- orthorhombic intermetallic ScPt (space group Pnma): DFT-r2SCAN plasma energy ħω_p 3.71 eV, rms Fermi velocity ⟨v_F²⟩^(1/2) 4.24 ×10⁵ m/s, ρ·λ 16.1 ×10⁻¹⁶ Ω m², ωp,min 2.96 eV, plasma frequency along the direction where it is highest 4.15 eV, ρ × λ (best axis) 12.8 ×10⁻¹⁶ Ω m²
- SrCaSn2As2 (space group P4mm): r2SCAN+rVV10 plasma energy ħω_p 4.17 eV, rms Fermi velocity ⟨v_F²⟩^(1/2) 8.35 ×10⁵ m/s, ρ·λ 26.4 ×10⁻¹⁶ Ω m², ωp,min 1.97 eV, plasma frequency along the direction where it is highest 4.92 eV, ρ × λ (best axis) 20.1 ×10⁻¹⁶ Ω m²
- rhombohedral barium silver selenide (BaAg8Se6) (space group R-3): r2SCAN+rVV10 plasma energy ħω_p 2.03 eV, rms Fermi velocity ⟨v_F²⟩^(1/2) 2.26 ×10⁵ m/s, ρ·λ 29.9 ×10⁻¹⁶ Ω m², ωp,min 0.89 eV, plasma frequency along the direction where it is highest 2.41 eV, ρ × λ (best axis) 21.8 ×10⁻¹⁶ Ω m²
- Sc6Zn23Ge (space group Fm-3m): DFT-r2SCAN plasma energy ħω_p 3.30 eV, rms Fermi velocity ⟨v_F²⟩^(1/2) 4.35 ×10⁵ m/s, ρ·λ 21.7 ×10⁻¹⁶ Ω m²
- orthorhombic intermetallic LaPdPtZn2 (space group Imm2): DFT-r2SCAN plasma energy ħω_p 4.23 eV, rms Fermi velocity ⟨v_F²⟩^(1/2) 5.27 ×10⁵ m/s, ρ·λ 15.6 ×10⁻¹⁶ Ω m², ωp,min 3.72 eV, plasma frequency along the direction where it is highest 4.58 eV, ρ × λ (best axis) 13.8 ×10⁻¹⁶ Ω m²
- tetragonal intermetallic CeMg (space group P4/mmm): DFT-r2SCAN plasma energy ħω_p 2.86 eV, rms Fermi velocity ⟨v_F²⟩^(1/2) 3.08 ×10⁵ m/s, ρ·λ 20.1 ×10⁻¹⁶ Ω m², ωp,min 2.76 eV, plasma frequency along the direction where it is highest 3.05 eV, ρ × λ (best axis) 19.9 ×10⁻¹⁶ Ω m²
- tetragonal intermetallic Nb3Rh2Pt (space group P4/mmm): DFT-r2SCAN plasma energy ħω_p 6.49 eV, rms Fermi velocity ⟨v_F²⟩^(1/2) 5.64 ×10⁵ m/s, ρ·λ 7.06 ×10⁻¹⁶ Ω m², ωp,min 5.67 eV, plasma frequency along the direction where it is highest 6.86 eV, ρ × λ (best axis) 6.37 ×10⁻¹⁶ Ω m²
- tetragonal intermetallic CrFe4Pd15 (space group P4/mmm): DFT-r2SCAN plasma energy ħω_p 4.33 eV, rms Fermi velocity ⟨v_F²⟩^(1/2) 3.97 ×10⁵ m/s, ρ·λ 14.5 ×10⁻¹⁶ Ω m², ωp,min 3.95 eV, plasma frequency along the direction where it is highest 4.50 eV, ρ × λ (best axis) 12.7 ×10⁻¹⁶ Ω m²
- tetragonal Sc4Sb2N (space group I4/mmm): DFT-r2SCAN plasma energy ħω_p 3.07 eV, rms Fermi velocity ⟨v_F²⟩^(1/2) 3.08 ×10⁵ m/s, ρ·λ 17.6 ×10⁻¹⁶ Ω m², ωp,min 2.52 eV, plasma frequency along the direction where it is highest 3.31 eV, ρ × λ (best axis) 15.4 ×10⁻¹⁶ Ω m²
- orthorhombic cerium nickel boride (CeNi5B2) (space group Immm): DFT-r2SCAN plasma energy ħω_p 3.12 eV, rms Fermi velocity ⟨v_F²⟩^(1/2) 2.81 ×10⁵ m/s, ρ·λ 14.8 ×10⁻¹⁶ Ω m², ωp,min 2.35 eV, plasma frequency along the direction where it is highest 3.59 eV, ρ × λ (best axis) 11.3 ×10⁻¹⁶ Ω m²
- tetragonal intermetallic MgNiAu6 (space group P4/mmm): DFT-r2SCAN plasma energy ħω_p 5.88 eV, rms Fermi velocity ⟨v_F²⟩^(1/2) 7.88 ×10⁵ m/s, ρ·λ 12.0 ×10⁻¹⁶ Ω m², ωp,min 5.65 eV, plasma frequency along the direction where it is highest 6.30 eV, ρ × λ (best axis) 10.6 ×10⁻¹⁶ Ω m²
- rhombohedral intermetallic Ca3MgPt8 (space group R3m): DFT-r2SCAN plasma energy ħω_p 4.18 eV, rms Fermi velocity ⟨v_F²⟩^(1/2) 4.46 ×10⁵ m/s, ρ·λ 13.5 ×10⁻¹⁶ Ω m², ωp,min 4.07 eV, plasma frequency along the direction where it is highest 4.23 eV, ρ × λ (best axis) 13.3 ×10⁻¹⁶ Ω m²